spinel Co2SiO4, +2% uniaxial strain along [001], other dimensions held by MACE-MPA-0 (machine-learned potential) → E(ε) − E(0) 3.276 meV/atom, uniaxial stress (tension positive) 5.093 GPa
Cs1 I1 (Fm-3m, No. 225), +3% biaxial strain in the (111) plane by PET-MAD-S 1.6+D3(BJ) (machine-learned potential) → E(ε) − E(0) 2.921 meV/atom, average in-plane normal stress (+ tensile, − compressive) 0.289 GPa
InGa2AlP4 (P-4m2), +4.5% uniaxial strain along [001], other dimensions held by GFN1-xTB (tight binding) → E(ε) − E(0) 14.39 meV/atom, uniaxial stress (tension positive) 4.378 GPa
alpha-GaN, +3% biaxial strain in the (0001) plane by Tersoff (force field) → E(ε) − E(0) 25.77 meV/atom, average in-plane normal stress (+ tensile, − compressive) 11.66 GPa
N1 Sc1 (P6_3/mmc, No. 194), +1.5% biaxial strain in the (0001) plane, other dimensions held by LDA → E(ε) − E(0) 7.361 meV/atom, average in-plane normal stress (+ tensile, − compressive) 5.894 GPa
Mg4 O7 Zn3 (Cm, No. 8), -3% uniaxial strain along [001] by rigid-ion Morse (force field) → E(ε) − E(0) 7.298 meV/atom, uniaxial stress (tension positive) -8.160 GPa
Mn1 O2 (P4_2nm, No. 102), -0.5% uniaxial strain along [110] by PET-OMat-S (machine-learned potential) → E(ε) − E(0) 0.249 meV/atom, uniaxial stress (tension positive) -1.743 GPa
Al2 B1 Ga1 P4 (Pm, No. 6), -2% biaxial strain in the (001) plane by GFN1-xTB (tight binding) → E(ε) − E(0) 6.273 meV/atom, average in-plane normal stress (+ tensile, − compressive) -2.683 GPa
C3 Hf1 N1 Zr3 (R3m, No. 160), +1.6% biaxial strain in the (11-20) plane, other dimensions held by PET-OMat-S (machine-learned potential) → E(ε) − E(0) 10.71 meV/atom, average in-plane normal stress (+ tensile, − compressive) 8.174 GPa
anti-K2NiF4-type Ba4Sb2O, -3% uniaxial strain along [110] by MACE-MPA-0 (machine-learned potential) → E(ε) − E(0) 5.950 meV/atom, uniaxial stress (tension positive) -1.754 GPa
Li1 Na5 S6 (Amm2, No. 38), -1.5% biaxial strain in the (001) plane by PET-OMat-S (machine-learned potential) → E(ε) − E(0) 1.592 meV/atom, average in-plane normal stress (+ tensile, − compressive) -0.806 GPa
Na1 S1 Se1 Ti1 (Pmm2, No. 25), +2% biaxial strain in the (001) plane by PET-OMat-S (machine-learned potential) → E(ε) − E(0) 2.494 meV/atom, average in-plane normal stress (+ tensile, − compressive) 0.698 GPa
ordered MoS0.5Se1.5, 2D sheet, +1.6% uniaxial strain along a shortest lattice vector by PBEsol → E(ε) − E(0) 2.573 meV/atom, uniaxial membrane stress (negative in compression) 1.766 N/m
ordered Ga0.8Al0.2P0.8As0.2 (Imm2, No. 44), -1.6% biaxial strain in the (001) plane by PET-OMat-S (machine-learned potential) → E(ε) − E(0) 4.412 meV/atom, average in-plane normal stress (+ tensile, − compressive) -2.096 GPa
ordered ZnS0.5Se0.5 (P3m1, No. 156), -3.6% biaxial strain in the (0001) plane by Stillinger-Weber (force field) → E(ε) − E(0) 27.66 meV/atom, average in-plane normal stress (+ tensile, − compressive) -6.658 GPa
Cl6 Cs2 Cu1 Sc1 (P-3m1, No. 164), -1.5% biaxial strain in the (11-20) plane, other dimensions held by PBEsol → E(ε) − E(0) 2.603 meV/atom, average in-plane normal stress (+ tensile, − compressive) -0.805 GPa
ordered Si0.5Ge0.25Sn0.25 (P-4m2, No. 115), +1% biaxial strain in the (110) plane, other dimensions held by LDA → E(ε) − E(0) 2.386 meV/atom, average in-plane normal stress (+ tensile, − compressive) 1.626 GPa
Al1 Ba2 O6 Ta1 (P4/mmm, No. 123), +5.4% shear strain between [100] and [001] by r2SCAN → E(ε) − E(0) 15.65 meV/atom, shear stress τ 7.221 GPa
Ba3 O9 Ti2 Zr1 (P4mm, No. 99), -3.6% biaxial strain in the (001) plane, other dimensions held by CHGNet 0.3.0 (machine-learned potential) → E(ε) − E(0) 42.29 meV/atom, average in-plane normal stress (+ tensile, − compressive) -14.87 GPa
Si5 Sn1 (P3m1, No. 156), +3.6% shear strain between [0001] and [11-20] by r2SCAN → E(ε) − E(0) 4.624 meV/atom, shear stress τ 1.843 GPa
GeSi11 (Cm), -0.8% biaxial strain in the (001) plane by Tersoff (force field) → E(ε) − E(0) 1.451 meV/atom, average in-plane normal stress (+ tensile, − compressive) -1.444 GPa
FeCo3 (P4/mmm), -1% biaxial strain in the (100) plane by MEAM (force field) → E(ε) − E(0) 4.066 meV/atom, average in-plane normal stress (+ tensile, − compressive) -5.565 GPa
ordered WS1.5Se0.5 (P-3m1, No. 164), +2.4% biaxial strain in the (0001) plane by r2SCAN+rVV10 → E(ε) − E(0) 18.76 meV/atom, average in-plane normal stress (+ tensile, − compressive) 6.444 GPa
cubic InP (F-43m, No. 216), +1% biaxial strain in the (001) plane, other dimensions held by GFN1-xTB (tight binding) → E(ε) − E(0) 2.386 meV/atom, average in-plane normal stress (+ tensile, − compressive) 1.395 GPa